First-principles data

With transition-state theory on optB88-vdW//r2SCAN+rVV10 (no better than guessing on published processes), we obtain for the initial uptake of RuO4 after the inhibitor 3-hexyne (100 Pa; a layer with a one-molecule gap in each cell wherever it stays) on bare Ru(0001) surface versus a methylated amorphous SiO2 surface used to model SiOCH, with 2.8 Si-CH3 and 1.4 OH per nm² (precursor at 10 Pa) (remark: r2SCAN+rVV10 missed its lab check on sticking probabilities; first steps on ideal surfaces, not a film's selectivity; one patch of a glass that a learned potential made; the slab may have a lower form; this approach missed its lab check on selectivity; uptake on Ru(0001) may be too high; uptake on SiOCH may be too low) a log10 of the uptake rate on Ru(0001) over that on SiOCH (150 °C) of 12.0, a log10 of the uptake rate on Ru(0001) over that on SiOCH (250 °C) of 10.5 and a log10 of the uptake rate on Ru(0001) over that on SiOCH (350 °C) of 9.5.